{"compound": "cubic perovskite SrTiO₃", "system": "+2% biaxial strain in the (001) plane", "method": "PBEsol", "remark": "doubtful", "energy difference ΔE with respect to the unstrained lattice [meV atom⁻¹]": 10.33}